vdW-DF-cx gives 1T-platinum disulfide a ΔH_f of -0.64 eV per atom. In the lab, it shows a formation enthalpy of -26.4 kcal/mol (298 K).
r2SCAN+D3(BJ) predicts that Al₂Cd₂Se₃Te₂ (space group P-3m1) has a ΔH_f of -0.68 eV per atom.
PET-OMat-S (machine-learned potential) predicts that Ti₂SiGe (space group Pmc2₁) has a ΔH_f of -0.67 eV per atom.
SevenNet-0 (machine-learned potential) gives AuTa₄ (space group I4/m) (remark: doubtful: it relaxed to a cell whose proportions differ from the given one's by over 8%) a ΔH_f of -0.08 eV per atom.
GGA-PBEsol predicts that MgCs₂ClI₃ (space group Immm) has a ΔH_f of -1.65 eV per atom.
optB88-vdW gives Cu₂AgRh (space group Pmm2) (remark: doubtful: it includes the strain energy of another functional's geometry) a ΔH_f of 0.13 eV per atom.
MACE-MPA-0+D3(BJ) (machine-learned potential) gives perovskite YGaO3 (space group Pnma) a ΔH_f of -2.96 eV per atom.
SevenNet-l3i5 (machine-learned potential) predicts that AgMg₂O₆I (space group R3) has a ΔH_f of -1.20 eV per atom.
GGA-PBEsol gives In₃AgN₂Se₂ (space group P-4m2) a ΔH_f of -0.11 eV per atom.
GGA-PBEsol gives Ta2Co8NiGa (space group P3m1) a ΔH_f of -0.13 eV per atom.
LDA gives Cu2InBTe4 (space group I-4) (remark: doubtful: it includes the strain energy of another functional's geometry) a ΔH_f of 0.01 eV per atom.
r²SCAN gives MgTi₄SiC₂ (space group P-6m2) a ΔH_f of -0.73 eV per atom.
r²SCAN predicts that IrCu₅ (space group P4/mmm) has a ΔH_f of 0.08 eV per atom.
SCAN predicts that AgCaAsS₄ (space group I-4) (I-4 chemical order, 78% hetero-pairs) (remark: doubtful: it includes the strain energy of another functional's geometry) has a ΔH_f of -0.72 eV per atom.
r²SCAN gives SnCdSSe (space group Pmm2) (remark: doubtful: it includes the strain energy of another functional's geometry) a ΔH_f of -0.43 eV per atom.
TM gives Cu₃Au (space group P4/nmm) (remark: doubtful: it includes the strain energy of another functional's geometry) a ΔH_f of 0.02 eV per atom. When Cu3Au (phase not stated) is measured, the formation enthalpy is -6.84 kcal/mol (298.15 K).